{"formula": "KCeCoF6", "sg": "P-31c", "xc": "r²SCAN+U", "site moments (Ce) [μB]": 0.94, "site moments (Co) [μB]": 2.65}
{"formula": "zircon-type YbVO4", "xc": "r²SCAN", "site moments (Yb) [μB]": 0.96}